optB88-vdW//rev-vdW-DF2 predicts that the reaction Ru(acac)2(CO)2* → Ru(CH3C(O)CHC(CH2)O)(acac)(CO)2* + H* on Ru(10-15) precovered with 1.2 acac per nm² (1.69 nm² cell, acac: acetylacetonate) (remark: the same calculation in rev-vdW-DF2 missed its lab check on clean surfaces' barriers; any barrier to entering the layer is left out) has a transition-state energy relative to the gas-phase reactant of -2.70 eV. RPBE//rev-vdW-DF2 predicts that the reaction HCOOH* → HCOO* + H* on Mo(321) precovered with 10.8 F per nm² (1.11 nm² cell) (remark: any barrier to entering the layer is left out) has a transition-state energy relative to the gas-phase reactant of 1.09 eV.